According to HSE06, the complex formed by fluorine at the nitrogen position and an interstitial hydrogen atom (F_N–H_i) in wurtzite GaN (N↑ − N↓ equivalent to 0 μB at q = +3 and 1 μB at q = +2) (remark: one charge is never the lowest (negative U); the pair isn't bound at some charges) has a transition level above valence band (+3/+2) of 2.58 eV and a transition level below conduction band (+3/+2) of 0.63 eV.